First-principles data

## CaPb₂O₂Br₂ (C2/m, monoclinic), (001) surface
rev-vdW-DF2 results
ionization potential (IP): 6.16 eV

## CsLaPt4 (R-3m)
r2SCAN+rVV10 results
mean atomic volume: 20.9 Å^3/atom

## Pt/Rh(111) at +1% strain, 25 °C, 10 Pa
Our DFT code (PBE) results
remark: counted from water less hydrogen
ΔE_O: 1.85 eV

## H|Si1Ge1|H at +0.27% strain with 19×10¹² holes per cm²
Our DFT code (LDA, rigid bands) results
Stark-effect gap shift ΔEg: -20 meV
gate voltage Vg: -1.72 V
capacitance-equivalent thickness t_CET: 1.69 nm

## Sc2MgZrAs4 (Cmmm)
DFT (r2SCAN) results
E_f: -1.28 eV/atom

## thorium cobalt silicide (ThCoSi) (I4₁md, tetragonal)
r2SCAN+rVV10 results
largest site-resolved magnetic moment: 0.75 μ_B
saturation magnetic polarisation Js: 0.15 T
unsigned degree of spin polarisation at EF: 2 %
lowest energy among non-FM spin configurations, referenced to FM: 9 meV per magnetic atom

## Si: the Si(001) surface with 1 Cl, 1 P and 4 H added, structure b8e4c5
Our DFT code (PBEsol) results
energy relative to the starting structure: -4.58 eV

## uranium scandium titanium silicide (U₂ScTiSi₂) (P4/nmm, tetragonal)
DFT (r2SCAN) results
remark: the magnetic order is undecided
largest site-resolved magnetic moment: 0.71 μ_B
saturation magnetic polarisation Js: 0.18 T
unsigned degree of spin polarisation at EF: 1 %
lowest energy among non-FM spin configurations, referenced to FM: -0.2 meV per magnetic atom

## manganese boride (Mn₂B) (I4/mcm, tetragonal), (101) surface
DFT (PBE) results
vacuum work function: 4.05 eV

## intermetallic BaSc₂Cu₇ (R3̄m, rhombohedral), (0001) surface
DFT (r2SCAN) results
surface energy: 0.66 J/m²

## barium vanadium oxide (Ba₇V₄O₁₇) (R3̄m, rhombohedral)
DFT (r2SCAN) results
total magnetic moment per atom: 0.00 μB/atom

## hexagonal K2SiF6 (P63mc)
r2SCAN+U ΔSCF, scaled to measurement results
predicted lowest 4f → 5d excitation energy of Eu²⁺: 3.87 eV

## SrGaSiH (P3m1, trigonal)
hybrid DFT (HSE06) results
theoretical minimum vertical gap between the valence and conduction bands: 1.73 eV

## L21 YPd₂In
DFT (PBE) results
total magnetic moment per atom: 0.00 μB/atom

## HfP2S6 (R3), (0001) surface
band alignment in G0W0 (on r2SCAN's bands) results
G0W0 ionization potential of the most stable surface: 7.55 eV
depth of the G0W0 quasiparticle conduction band edge below the vacuum level: 4.36 eV

## yttrium platinum silicide (YPt₂Si₂) (P4/nmm, tetragonal)
DFT (r2SCAN) results
ρ: 10.38 g cm⁻³
E_compound − E_competing phases: -63 meV atom⁻¹
cohesive energy: 6.12 eV/atom
electronic DOS g(EF): 0.43 per eV per atom

## intermetallic Sr₂Pt₂Al (Immm, orthorhombic)
DFT (PBE) results
E_f: -0.87 eV/atom

## Ac2O2(SO4) (C2/c)
DFT (r2SCAN) results
ρ: 7.13 g cm⁻³
E_compound − E_competing phases: -126 meV atom⁻¹
cohesive energy: 5.96 eV/atom

## TiN on 1.8 nm HfO2 and 0.7 nm SiO2, cap plane with 3 Zr, oxygen plane with 3 vacant, contact plane with 4 vacant
VASP (PBE) results
Vth: 0.259 V
channel sheet density Ns: 6.70 10¹²/cm²
effective work function of the gate electrode (Φm,eff): 4.46 eV

## intermetallic Pd₂Au₂ZnGa₃ (P1, triclinic)
DFT (r2SCAN) results
ρ: 11.80 g cm⁻³
E_compound − E_competing phases: 33 meV atom⁻¹
cohesive energy: 3.54 eV/atom
electronic DOS g(EF): 0.17 per eV per atom

## LiInGeO₄ (P4₁22, tetragonal)
hybrid DFT (HSE06) results
theoretical minimum vertical gap between the valence and conduction bands: 4.08 eV

## magnesium titanium oxide (Mg₂TiO₃) (P6₃/mmc, hexagonal), (101̄3) surface
DFT (r2SCAN) results
remark: may be polar
surface energy: 1.94 J/m²

## LiGaP2S6 (P312), (0001) surface
r2SCAN+rVV10 results
depth of the valence band maximum below the vacuum level in semilocal DFT: 6.49 eV
semilocal electron affinity χ = E_vac − EC: 4.66 eV

## PbHg2Cl8 (C2/m)
HSE06+D3 results
E_f: -0.74 eV/atom

## strontium bismuth oxide (SrBi₂O₆) (P3̄1m, trigonal)
DFT (r2SCAN) results
total magnetic moment per atom: 0.00 μB/atom

## thorium osmium iridium phosphide (ThOsIrP₂) (P4/nmm, tetragonal)
DFT (r2SCAN) results
mean atomic volume: 16.7 Å^3/atom

## yttrium copper oxide (YCuO₃) (P6₃/mmc, hexagonal)
DFT (r2SCAN) results
E_f: -2.23 eV/atom

## thallium niobium oxide (TlNbO₄) (P2/c, monoclinic)
DFT (r2SCAN) results
mean atomic volume: 12.8 Å^3/atom

## CaSi (Pnma)
DFT (r2SCAN) results
ρ: 2.39 g cm⁻³
E_compound − E_competing phases: 10 meV atom⁻¹
cohesive energy: 3.97 eV/atom
electronic DOS g(EF): 0.33 per eV per atom
experiment: CaSi (orthorhombic, Cmcm): density = 2.32 g/cm³

## zirconium aluminum germanide (Zr₂AlGe) (Amm2, orthorhombic)
DFT (LDA) results
total magnetic moment per atom: 0.00 μB/atom

## zirconium tin telluride (ZrSnTe) (P4/nmm, tetragonal)
r2SCAN+rVV10 results
mean atomic volume: 24.2 Å^3/atom

## Al₄GeO₂(AsO₄)₄ (P1, triclinic)
DFT (r2SCAN) results
total magnetic moment per atom: 0.00 μB/atom